Calculations on an O atom (bonded to 2 In and 1 Ga; 2.74 Å from the defect) at interstitial H (charge +1; as a hydroxyl; nearest metals In at 2.5 Å, Ga at 2.5 Å, Zn at 2.5 Å, In at 2.5 Å and In at 3.0 Å) in non-crystalline InGaZnO4 with LAK on r²SCAN geometries (remark: such values missed their lab check; a learned potential made the glass; the sign means little, as η is near 1) yield a C_Q(¹⁷O) of -3.40 MHz.